Computed values

HSE06 predicts that SrPt3Ga2 [P6/mmm] has a heat of formation of -1.0 eV/atom.
PET-OMat-S (machine-learned potential) gives Sc₂InN₃ [Immm, orthorhombic] (at p = 10 GPa) a V/N of 11 Å^3/atom.
r2SCAN0 predicts that ordered Ga₀.₅Al₀.₅N [P3m1, trigonal] (in the unit cell of InAlN₂) has a calculated lowest direct bandgap of 3.848 eV.
rVV10 predicts that SnTiTe₄ [P2/m, monoclinic] (at p = 1.5 GPa) has a density of states within about 0.2 eV of the Fermi energy of 0.607 states/eV per atom.
r²SCAN gives ordered Ta₅Mo₀.₅W₀.₅ [C2/m, monoclinic] (+1.5% (001) biaxial strain, out-of-plane dimension fixed) a density of states within about 0.4 eV of the Fermi energy of 1.121 states/eV per atom, a total energy per atom referenced to zero strain of 11.25 meV per atom and an average of the two in-plane principal stresses (tension taken as positive) of 6.482 GPa.
DD-RSH-CAM predicts that ZnAl2Te4 [P-42m] has a calculated band gap of 2.3 eV.
PET-OMat-S (machine-learned potential) predicts that HfTi₂Au [P4/mmm, tetragonal] has a single-crystal elastic constant C44 of 90.75 GPa, a VRH Poisson's ratio of 0.329, a longitudinal acoustic velocity (polycrystalline average) of 4.075 km s⁻¹, a speed of sound (shear waves, polycrystal) of 2.058 km s⁻¹ and an elastic-constant Debye temperature T_D of 260.0 K.
HSE06 predicts that Ca2Pd3Si [R-3m] (+2% biaxial strain in the (11-20) plane) has a density of states within about 0.2 eV of the Fermi energy of 0.193 states/eV per atom, a total energy per atom referenced to zero strain of 8.365 meV per atom and an average of the two in-plane principal stresses (tension taken as positive) of 3.580 GPa.
r²SCAN predicts that InAl3P2Sb2 [Cm] has a frequency of the lowest Γ-point optical mode (negative values denote imaginary frequencies) of 49.18 cm⁻¹.
HSE06 gives B₂NP [Pmn2₁, orthorhombic] a speed of sound (shear waves, polycrystal) of 8.235 km s⁻¹ and an elastic-constant Debye temperature T_D of 1317 K.
PET-OMAD-S (machine-learned potential) gives laurite (ruthenium(IV) sulfide) (at p = 9 GPa) a bulk modulus B_0 of 223 GPa.
PBEsol gives AlPS2Te2 [P1] an electron effective mass of 0.75 m_0.
LDA predicts that Ti₄Ni₄In₂BiSb [I4̄, tetragonal] ((001) biaxial strain, ε = -1.5%) has a calculated band gap of 0.4 eV.
LDA gives Ba2AlTaO6 [Fm-3m] a V/N of 12 Å^3/atom.
r²SCAN predicts that CaCd₂Zn₂Te₅ [R3m, rhombohedral] (+1.5% strain applied along the [0001] axis) (remark: without LO-TO splitting) has a highest-frequency Γ mode without LO–TO splitting of 229 cm⁻¹.
SG4 gives BaAuIn [P-6m2] a heat of formation of -0.5 eV/atom.
r²SCAN gives SrNiRuGe₂ [I4̄m2, tetragonal] a heat of formation of -0.5 eV/atom.
HSE12+SOC gives Hg₂Zn₃S₂Te₃ [Imm2, orthorhombic] (-1% strain applied along the [100] axis) a V/N of 27 Å^3/atom.
r2SCAN+SOC predicts that Cs₂Pb₂Br₃Cl₃ [Cm, monoclinic] has an alloy formation enthalpy from the Cmcm parent compounds CsPbBr₃ and CsPbCl₃ of 2.965 meV per atom.
rVV10 predicts that TiNbMoZn [P4mm, tetragonal] (-1% strain applied along the [001] axis) has a density of states within about 0.2 eV of the Fermi energy of 0.878 states/eV per atom, an average Fermi velocity of 2.762 10⁵ m/s, a total energy per atom referenced to zero strain of 0.908 meV per atom and a uniaxial stress (+ tensile, − compressive) of -1.556 GPa.
PBEsol gives IrAlCu₂ [P4mm, tetragonal] a frequency of the lowest Γ-point optical mode (negative values denote imaginary frequencies) of 134.1 cm⁻¹, a basal-plane ρ_e-ph at 300 K of 7.156 uOhm cm, a c-axis electron-phonon resistivity at 300 K of 18.70 uOhm cm, an electron-phonon mass enhancement parameter λ of 0.201 and an electron mean free path λ (300 K) of 15.42 nm.
mBEEF predicts that SnHg2ZnS4 [I-42m] has a V/N of 26 Å^3/atom.
rigid-ion Morse (force field) gives ordered Mg₀.₅Zn₀.₅O [P3m1, trigonal] ((0001) biaxial strain, ε = +2%) a V/N of 12 Å^3/atom.
MACE-MPA-0+D3(BJ) (machine-learned potential) predicts that Mg₂Al₂S₃Te₂ [P3̄m1, trigonal] ((0001) biaxial strain, ε = -0.8%) has a V/N of 24 Å^3/atom.